rhombohedral barium titanate, +2% (10-10) biaxial strain
functional: PET-OMat-S (machine-learned potential)
energy difference ΔE with respect to the unstrained lattice: 3.539 meV/atom
average in-plane stress (σxx + σyy)/2 (tensile > 0): 2.094 GPa

Hf2CoN in Cmcm, orthorhombic
functional: r2SCAN+rVV10
cell volume per atom: 13.7 Å³ per atom

CsAgI2 in P4/nmm, tetragonal, cell parameters taken from CsAgBr2
functional: LDA+SOC
calculated bandgap energy: 1.00 eV

TaIrTiAl in F-43m, cubic
functional: DFT-PBEsol
remark: not the ground state
cell volume per atom: 15.4 Å³ per atom

KGaSe2 in C2/c, monoclinic, +1.6% (001) biaxial strain
functional: DFT-HSE06
calculated bandgap energy: 3.44 eV

Tl2MoCl6 in Fm-3m, cubic
functional: DFT (LDA)
density of states within about 0.2 eV of the Fermi energy: 0.611 states/eV per atom
spin polarization P close to the Fermi level: 99.97 %
maximum site-projected spin moment: 1.511 μ_B

MgRh2Si in P4/mmm, tetragonal
functional: PBEsol+DMFT
largest persistent d-electron local moment in the paramagnet: 0.044 μ_B
max. instantaneous d moment: 1.092 μ_B
quasiparticle mass renormalization: 1.080

NaKSe in P4/nmm, tetragonal
functional: vdW-DF-cx
formation energy per atom: -1.03 eV per atom

Rh3Ru in Pm-3m, cubic
functional: DFT-r2SCAN
density of states within about 0.2 eV of the Fermi energy: 1.168 states/eV per atom
mean magnitude of the group velocity on the Fermi surface: 5.330 10⁵ m/s

W4C2SiGe in P-6m2
functional: DFT-HSE06
lowest zone-centre optic mode frequency (negative when imaginary): 59.64 cm⁻¹

Nb4SiC2P in P-6m2, hexagonal
functional: DFT-r2SCAN
electron-phonon resistivity at 300 K: 24.4 μΩ-cm

WV2C3 in Cm, monoclinic
functional: BEEF-vdW
density of states within about 0.2 eV of the Fermi energy: 0.854 states/eV per atom